First-principles data

B2AlAsSb2 (space group P3m1); HSEsol; calculated smallest direct gap: 1.944 eV
lithium nitride hydride (space group I41/a), -1% biaxial strain in the (100) plane; PBE0@PBE; calculated smallest direct gap: 4.115 eV